First-principles data

Formula & Case & Theory & Remark & Thermochemical threshold energy at 0 K [eV] \\
\hline
the gas-phase dissociative electron attachment e⁻ + GaMeCl → GaMe + Cl⁻ & - & B2GP-PLYP-D3(BJ)//ωB97X-D3(BJ) & not checked against measurements & -0.58 \\
gas-phase dissociative ionization e⁻ + Hf(OMe)3(SMe) → Hf(OMe)2(SMe) + OCH3⁺ (rearranged) + 2 e⁻ & - & r²SCAN-D4//ωB97X-D3(BJ) & not checked against measurements & 12.41 \\
the gas-phase dissociative ionization e⁻ + LaBr3 → LaBr2 + Br⁺ + 2 e⁻ & - & r²SCAN-D4//ωB97X-D3(BJ) & not checked against measurements & 16.48 \\
the gas-phase ion-pair formation e⁻ + GaOCl → GaCl⁺ + O⁻ + e⁻ & - & CCSD(T)//ωB97X-D3(BJ) & not checked against measurements & 11.70 \\
the gas-phase dissociative ionization e⁻ + ZrFCl2 → ZrCl2⁺ + F + 2 e⁻ & - & PBE0-D3(BJ)//ωB97X-D3(BJ) & not checked against measurements & 13.90 \\
gas-phase dissociative ionization e⁻ + ZnMe2(OMe2) → ZnMe2⁺ + Me2O + 2 e⁻ & - & B2GP-PLYP-D3(BJ)//ωB97X-D3(BJ) & not checked against measurements & 9.16 \\
dipolar dissociation (DD) channel e⁻ + SiFBr$_2$I → I⁻ + [SiFBr$_2$]⁺ + e⁻ (gas phase) & - & B2GP-PLYP-D3(BJ)//ωB97X-D3(BJ) & not checked against measurements & 8.05 \\
gas-phase dipolar dissociation e⁻ + PdS → Pd⁺ + S⁻ + e⁻ & - & B2GP-PLYP-D3(BJ)//ωB97X-D3(BJ) & not checked against measurements; includes a large, rough spin-orbit shift & 9.04 \\
gas-phase dissociative ionization e⁻ + MoO(NMe2) → Mo(NMe2)⁺ + O + 2 e⁻ & - & r²SCAN-D4//ωB97X-D3(BJ) & not checked against measurements & 12.84 \\
reaction HfFCl$_2$(g) + e⁻ → HfFCl⁻(g) + Cl(g) & - & r²SCAN-D4//ωB97X-D3(BJ) & not checked against measurements & 4.34 \\
the gas-phase dissociative electron attachment e⁻ + CH3CHFCH3 → CH3CFCH3 + H⁻ & parent molecule: 2-fluoropropane & r²SCAN-D4//ωB97X-D3(BJ) & not checked against measurements & 3.18 \\
the gas-phase dissociative ionization e⁻ + CH2=CHCN → CH2CCN⁺ + H + 2 e⁻ & parent molecule: acrylonitrile & CCSD(T)//ωB97X-D3(BJ) & - & 13.83 \\
gas-phase dissociative electron attachment e⁻ + SnCl4(SMe2) → SnCl3(SMe2)⁻ (as loosely held pieces) + Cl & - & B2GP-PLYP-D3(BJ)//ωB97X-D3(BJ) & not checked against measurements & -0.42 \\
gas-phase dissociative ionization e⁻ + SiH(OEt)2 → Si(OEt)2 + H⁺ + 2 e⁻ & - & PBE0-D3(BJ)//ωB97X-D3(BJ) & not checked against measurements & 15.42 \\
gas-phase dissociative electron attachment e⁻ + SbH(NHMe)2 → SbH(NHMe)⁻ + NHMe & - & CCSD(T)//ωB97X-D3(BJ) & not checked against measurements & 1.37 \\
gas-phase ion-pair formation e⁻ + HfCp2Me → HfCpMe⁺ + Cp⁻ + e⁻ & - & PBE0-D3(BJ)//ωB97X-D3(BJ) & not checked against measurements & 8.85 \\